Calculated properties

According to MACE-MPA-0 (machine-learned potential), HfSnS4 [Cm] has a ΔH_f of -0.77 eV atom⁻¹.